Calculated properties

Crystal, Case, Theory, Remark, Result
alpha-Al2O3, "Fe-on-Al substitution (Fe_Al), charge +1, 2 unpaired electrons", HSE06 (partly with r2SCAN force constants) + T-matrix, not checked against measurements; the defect's scattering is probably a little low; a charged defect's resonance can depend on the cell's size; leaves out scattering by the defect's spin or reorientation; the change in the bonds probably reaches beyond the atoms calculated, "first (lowest) phonon-scattering resonance frequency, from phase shifts, whether sharp or broad 8.6 THz"
NaCl-type AlN with Fe substituting 16.7% of the cations, "stress-free, one quasi-random Al40Fe8N48 cell", r2SCAN+rVV10, not checked against measurements; an electronic state is unsure, a-axis lattice parameter 4.073 Å
oxidative addition NiCl2(g) + SiHCl3(g) → NiH(SiCl3)Cl2(g), -, ωB97M-V on a saddle from the learned potential OrbMol-v2, not checked against measurements; DFT didn't confirm this saddle; a far lower saddle may exist, "transition-state electronic energy relative to the separated reactants (quintet path, step 1 of 2) 489.4 kJ/mol; transition-state electronic energy relative to the separated reactants (quintet path, step 2 of 2) 439.9 kJ/mol"
fluorinated (-111) surface of monoclinic HfO2 with 18.3 fluorine atoms per square nanometer, "one impact of a neutral 75 eV Ar atom, incident along the normal, aimed at a point 0.1 Å from the highest atom, which is F, on a line that passes 0.08 Å from F 1.8 Å above the top and 0.69 Å from Hf at the top, slab at 0 K", RPBE on r2SCAN geometries, "not checked against measurements; one trajectory, not a mean", reaction energy for initial slab + free projectile → relaxed slab + outgoing species at rest 5.35 eV